With r²SCAN + T-matrix and Boltzmann transport, we obtain for a niobium dopant on a zinc site in zinc indium gallium oxide (ZnInGaO4) in R3m, #160 (ordered approximant, net defect charge +3 e, 1×10²⁶ defects/m³, e-ph scattering omitted) (remark: this method missed its lab check on dopants that give free carriers; the defect's scattering is probably a little low; the real, disordered material conducts heat much less well) an average phonon-defect relaxation rate 1/τ at 0.5 THz, force-constant change only of 0.064 ns⁻¹, an average phonon-defect relaxation rate 1/τ at 1 THz, force-constant change only of 1.7 ns⁻¹ and an average phonon-defect relaxation rate 1/τ at 2 THz, force-constant change only of 180 ns⁻¹. With PBEsol (partly with r²SCAN force constants) + T-matrix and Boltzmann transport, we obtain for a nickel interstitial defect in monoclinic Ga2O3 (q = +2, S = 2/2, without phonon–carrier scattering, n_def = 1×10²⁰ cm⁻³) (remark: the same calculation in r2SCAN missed its lab check on dopants that give free carriers; the defect's scattering is probably a little low; leaves out scattering by the defect's spin or reorientation) an average phonon-defect relaxation rate 1/τ at 1.5 THz, force-constant change only of 5.1 ns⁻¹, an average phonon-defect relaxation rate 1/τ at 2 THz, force-constant change only of 26 ns⁻¹, an average phonon-defect relaxation rate 1/τ at 3 THz, force-constant change only of 110 ns⁻¹, an average phonon-defect relaxation rate 1/τ at 4 THz, force-constant change only of 130 ns⁻¹ and an average phonon-defect relaxation rate 1/τ at 6 THz, force-constant change only of 170 ns⁻¹.